Calculated properties

compound; symmetry; case; theory; remark; result; experiment
Mg2O3V; Immm; -; vdW-DF-C09; -; largest atomic spin magnetic moment 2.379 μ_B; -
O6RuTi2; P312; biaxially strained by -0.75% in the (0001) plane; DFT-HSE06; -; largest atomic spin magnetic moment 1.435 μ_B; -
gamma-MnS; P63mc; spins up-up-down-down; DFT-PBEsol; -; "largest atomic spin magnetic moment 4.212 μ_B; energy relative to the ferromagnetically initialized state -126.5 meV per Mn atom"; MnS (wurtzite, P63mc): ordered moment 5 μB (for Mn)
C4H14I2CoN2O6; P21/c; -; WC; -; largest atomic spin magnetic moment 2.451 μ_B; -
Na6CrS4; P63mc; spins ferromagnetic; DFT-r2SCAN; -; largest atomic spin magnetic moment 3.564 μ_B; -
Cu2UF6; P321; -; HISS; -; largest atomic spin magnetic moment 1.694 μ_B; -
Ca2ScRuO6; C2/m; on the lattice of Sr2ScRuO6; DFT-PBEsol; doubtful: differences from other cells or methods may come from unequal k-meshes, smearings or other settings; largest atomic spin magnetic moment 1.486 μ_B; -
O8U3; Cmmm; biaxially strained by +0.75% in the (010) plane; DFT-r2SCAN; -; "largest atomic spin magnetic moment 1.049 μ_B; elastic strain energy 1.729 meV atom⁻¹; average in-plane normal stress (+ tensile, − compressive) 2.837 GPa"; -
Co2Sc3Zn; P4/mmm; -; DFT-PBEsol; doubtful; largest atomic spin magnetic moment 0.303 μ_B; -
F4V; P21/c; collinear AFM, moments changing sign from one (001) plane to the next; vdW-DF-cx; -; "largest atomic spin magnetic moment 0.894 μ_B; energy relative to the ferromagnetically initialized configuration -2.88 meV per V atom"; -
CoO2S2Sr2Zn; P3m1; -; DFT-HSE06; -; "largest atomic spin magnetic moment 2.589 μ_B; median optical transition energy 8.329 eV"; -
MnNiO7V2; C2; uniaxial strain ∥ [001]: -4.5%; PBE0; not the ground state; largest atomic spin magnetic moment 4.530 μ_B; -
CaCr2O5; P21/m; -; DFT-r2SCAN; "not the ground state; doubtful: this method may have relaxed the cell to another structure than the given one"; largest atomic spin magnetic moment 1.888 μ_B; -
Mg2MoInO6; R3; +2% biaxial strain in the (0001) plane, other dimensions held; DFT-r2SCAN; -; "largest atomic spin magnetic moment 0.857 μ_B; elastic strain energy 10.35 meV atom⁻¹; average in-plane normal stress (+ tensile, − compressive) 7.593 GPa"; -
Na2AuCoO4; Pm; -; DD-r2SCANH; -; largest atomic spin magnetic moment 1.843 μ_B; -
CuAs2O4; P42/mbc; +1.5% biaxial strain in the (110) plane, other dimensions held; r2SCAN+D3(BJ); -; "largest atomic spin magnetic moment 0.677 μ_B; elastic strain energy 2.272 meV atom⁻¹; average in-plane normal stress (+ tensile, − compressive) 1.972 GPa"; -